Computed values

Within DFT (PBE), KSn2Cl5 (space group Fmmm) is found to have an a of 11.47 Å, a b of 11.47 Å and a cell length c of 14.43 Å. The Cd_Zn defect (site 2 of 2) in Mg1 Se3 Zn2 (space group #156) (1 out of 8) was studied in r2SCAN meta-GGA, where its a equals 4.097 Å, its cell length c equals 10.06 Å, its average nearest-neighbor distance at the 4-coordinate dopant site equals 2.631 Å and its relative change in volume per atom equals 2.085 %. F2 Pb1 (space group #166) (-3% biaxial strain in the (111) plane) was studied in DFT (PBEsol), where its a equals 4.041 Å and its cell length c equals 10.57 Å. Within DFT (PBEsol), the In_Zn defect in Ni2 O4 Zn1 (space group #88) (1 out of 4) is found to have an a of 5.809 Å, a cell length c of 8.280 Å, an average nearest-neighbor distance at the 4-coordinate dopant site of 2.052 Å and a relative change in volume per atom of 2.909 %.